Computed values

Task: estimate the r²SCAN result for CrHgO2 (R-3m) (on the lattice of CrZnO2).
Answer: mean nearest-neighbour (NN) spacing 1.981 Å and mean distance d_avg of the 2 nearest atoms from the Hg site 2.158 Å

Q: What does PBEsol give for Hf3IrPdIn3 (P-6, no. 174)?
A: The DOS near EF (about ±0.2 eV) is 0.403 states/eV per atom.

Q: What does HISS give for TiPt2Al (P4/mmm, no. 123) (remark: without LO-TO splitting)?
A: The top zone-centre optical mode is 380 cm⁻¹.

Task: estimate the MACE-MPA-0 (machine-learned potential) result for Au2GaSn2 (Cmc21) (-1.2% uniaxial strain along [010]).
Answer: atomic volume 25.1 Å3/atom

Q: What does r²SCAN+rVV10 give for α-MoO3 (Pnma, no. 62) (-0.8% (100) biaxial strain)?
A: The longest O–neighbour distance in the first coordination sphere is 1.931 Å and the strain perpendicular to the (100) plane is 1.143 %.

Task: estimate the HSE06 result for MgNb5O12 (C2, no. 5) (remark: doubtful: a missing or small moment may come from starting with too little spin, or none).
Answer: calculated band gap 0.00 eV

Task: estimate the MACE-MPA-0 (machine-learned potential) result for Pt7Ag (Fm-3m, no. 225).
Answer: B0 227 GPa

Q: What does GLLB-SC give for BaCdTiSe4 (P21/m, no. 11) (-1% (100) biaxial strain)?
A: The calculated band gap is 2.41 eV.